First-principles data

1. GaIn2N3 (P-4m2, No. 115): LDA (remark: doubtful: it includes the strain energy of another functional's geometry) E_f -0.35 eV atom⁻¹
2. Hf2ZrSeS5 (Cm, No. 8): r2SCAN+rVV10 E_f -1.82 eV atom⁻¹
3. ZnCdSnSe3 (Imm2, No. 44): PET-OMAD-S (machine-learned potential) E_f -0.41 eV atom⁻¹
4. InBiF6 (P-3, No. 147): SevenNet-l3i5 (machine-learned potential) (remark: doubtful: it relaxed to a cell whose proportions differ from the given one's by over 8%) E_f -2.51 eV atom⁻¹
5. Fe2Te3 (R-3, No. 148): BEEF-vdW E_f -0.01 eV atom⁻¹
6. Ga3In2Mg3 (Immm, No. 71): WC (remark: doubtful: it includes the strain energy of another functional's geometry) E_f -0.10 eV atom⁻¹
7. Pt2Fe (I41/amd, No. 141): MACE-MPA-0 (machine-learned potential) (remark: not the ground state) E_f -0.22 eV atom⁻¹
8. BiPd12Y2As (I4/mmm, No. 139): SevenNet-0 (machine-learned potential) E_f -0.55 eV atom⁻¹